DFT results

| Crystal | Case | Theory | Remark | Result |
|---|---|---|---|---|
| Mo(110) with half a monolayer of O adsorbed at three-fold hollows in a (2×1) pattern | O atom (in CH3O3S; bonded to S; accepting an H bond from O) of reacted MeSO3H (split into CH3O3S (on Mo) and H (on O)), surface coverage 0.89 nm⁻² | RPBE ΔSCF on r²SCAN+rVV10 geometries | its lab check passed, but had no case like this; other products may be lower | core-level O 1s binding energy (from the Fermi level, calibrated to one measured line) 532.41 eV |
| gas-phase reaction PH2(hmds) → PH + SiMe3(NHSiMe3) | hmds: bis(trimethylsilyl)amido | PBE0-D3(BJ) | not checked against measurements | reaction enthalpy at 298 K 197.9 kJ/mol; reaction entropy at 298 K and 1 bar 167 J/(mol K) |
| Si(100)-(2×1) passivated with one H per dimer atom, in which 3.4 H/nm² have been swapped for F | removal of one surface atom as SiF(g), 1.18 nm^2 surface supercell | r²SCAN+rVV10 | not checked against measurements; an upper bound | removal energy (at the easiest site found, with any ligands taken from the surface) 6.25 eV |
| the gas-phase dissociative ionization e⁻ + Mg(NHMe)2 → Mg(NHMe)⁺ + NHMe + 2 e⁻ | - | PBE0-D3(BJ)//ωB97X-D3(BJ) | not checked against measurements | thermochemical threshold energy at 0 K 10.05 eV |